Computed values

Task: estimate the HISS result for O-deficient site (V_O) with 2 H added, close to the a-HfO2/a-Al2O3 interface (in the amorphous Al2O3, 0.1 Å away from interface 1) (remark: one site in one model; a metastable level in HSE06; a nearby site is lower; a lower state of another sort isn't counted; the same calculation in HSE06 missed its lab check).
Answer: defect level (+2/+1) above EV of a-HfO2 5.42 eV

Task: estimate the DFT-HSE06 result for an O vacancy near the interface of amorphous HfO2 on amorphous SiO2 (0.8 Å into the amorphous SiO2 from interface 1) (remark: one site in one model; one charge is only metastable; this method missed its lab check).
Answer: defect level (0/-1) above EV of a-HfO2 6.92 eV